PBEsol predicts that Co4NiRuCu2 in P2/m has a mean distance d_avg of the 12 nearest atoms from the Ru site of 2.522 Å.
PBE predicts that PtRuGeSi in P21 has a mean distance d_avg of the 12 nearest atoms from the Ru site of 2.763 Å.